{"compound": "β-Si3N4(0001) with 6.0 NH2 and 6.0 NH per nm²", "system": "C atom (in C6H15O3Si; bonded to 2 H, O and C; one of 3 alike) of the adsorbed product of the step N-H* + Si(OEt)4 → N-Si(OEt)3* + EtOH, coverage 0.67 per nm²", "method": "r²SCAN ΔSCF on r²SCAN+rVV10 geometries", "remark": "not checked against measurements; the product may have lower forms", "core-level C 1s binding-energy shift (relative to C bonded to 2 H, O and C in gaseous Si(OEt)4) [eV]": -1.07, "initial-state part of the C 1s shift (relative to C bonded to 2 H, O and C in gaseous Si(OEt)4) [eV]": -0.13, "final-state (screening) part of the C 1s shift (relative to C bonded to 2 H, O and C in gaseous Si(OEt)4) [eV]": -0.94}
{"compound": "gaseous PHF⁻", "system": "singlet, anion of: fluorohydridophosphorus", "method": "ωB97X-D3(BJ)", "ZPVE [eV]": 0.238}